Within PET-OMat-S (machine-learned potential), Fe5W [P-62m] is found to have an enthalpy of formation of 0.11 eV atom⁻¹.

Al3Cu5Ni4 [P3m1] was studied in SOGGA (remark: doubtful: it includes the strain energy of another functional's geometry), where its enthalpy of formation equals -0.29 eV atom⁻¹.

SnCd4S3Te2 [R3m] was studied in optB88-vdW (remark: doubtful: it includes the strain energy of another functional's geometry), where its enthalpy of formation equals -0.51 eV atom⁻¹.

NiLaSb [P63/mmc] was studied in BEEF-vdW, where its enthalpy of formation equals -0.88 eV atom⁻¹.

Ni3Li [I4/mmm] was studied in DFT (LDA) (remark: doubtful: it includes the strain energy of another functional's geometry), where its enthalpy of formation equals 0.05 eV atom⁻¹.

PdNi5 [P4/mmm] (ferromagnetically ordered) was studied in MS-B86bl (remark: doubtful: it includes the strain energy of another functional's geometry), where its enthalpy of formation equals 0.03 eV atom⁻¹.

Within DFT-r2SCAN, Ag5Ta [P4/mmm] is found to have an enthalpy of formation of 0.15 eV atom⁻¹.

Sn2GaNiO6 [R3] was studied in DFT-PBEsol, where its enthalpy of formation equals -1.47 eV atom⁻¹.

Within DFT-r2SCAN, CsRb3Ir2Sb4 [Amm2] is found to have an enthalpy of formation of -0.31 eV atom⁻¹.

Within vdW-DF-cx, SnCu2Ni5 [I4/mmm] (remark: doubtful: it includes the strain energy of another functional's geometry) is found to have an enthalpy of formation of -0.04 eV atom⁻¹.

GaK2H5 [P4/mmm] was studied in DFT-PBEsol, where its enthalpy of formation equals -0.13 eV atom⁻¹.

Al5N3PSb [R3m] was studied in DFT-r2SCAN, where its enthalpy of formation equals -0.83 eV atom⁻¹.

Within DFT-PBEsol, Co2Cu2In2BiSb [P1] (P1 order with 50% unlike pairs) is found to have an enthalpy of formation of 0.09 eV atom⁻¹.

SrNiF6 [R-3] was studied in DFT-HSE06, where its enthalpy of formation equals -2.55 eV atom⁻¹.

Within optPBE-vdW, monoclinic CoGe [C2/m] is found to have an enthalpy of formation of -0.17 eV atom⁻¹.

Nb2NiLaO7Cl [P4/mmm] was studied in DFT-PBEsol (remark: doubtful), where its enthalpy of formation equals -2.51 eV atom⁻¹.